formula  symmetry  method  remark  calculated energy band gap [eV]
Ag3MnBr8  C2/m, monoclinic  HSE  -  0.28
C14H14F3NO3  P-1, triclinic  HSE  -  2.84
Ru5Sn7  I4mm, tetragonal  HSE  -  0.00
CsTl2PBr6  R3m, rhombohedral  HSE  -  2.90
Ba2LuWO6  R-3m, rhombohedral  r²SCAN+U  -  1.02
BaCoC  Pnma, orthorhombic  r²SCAN  -  0.00
CuPd2Te2  Ibam, orthorhombic  HSE  -  0.00
Ce2CuS4  P21/m  HSE  -  0.00
Au2PtIn  P4/mmm, tetragonal  r²SCAN  -  0.00
Ra2NdPtO6  Fm-3m, cubic  HSE  4f levels left out  0.00
Nd3IrO7  P21/c, monoclinic  HSE  4f levels left out  1.85
Li2Ba3NpO6  C2/m  HSE  -  0.08
Mn4O3F5  Imm2, orthorhombic  HSE  -  0.53
HfSnSe3  Pnma, orthorhombic  HSE  -  1.33
K2CuH2F8  P21/c  HSE  -  2.59
ScUSe4  P2/m, monoclinic  HSE  -  1.58
FrF2  I4/mmm, tetragonal  HSE  -  4.24
Dy3NiGaSe7  P63, hexagonal  r²SCAN  4f levels left out  1.27
C20H22CuN4O8  P-1  HSE  -  3.31
VWSe4  P-6m2, hexagonal  HSE  -  0.19
Cs8P2S  Immm, orthorhombic  HSE  -  1.14
TlCuFeF6  C2, monoclinic  HSE  -  3.82
Ba3Ho4O9  R32  HSE  4f levels left out  4.74
Tl2SrUBr8  P-1, triclinic  HSE  -  2.72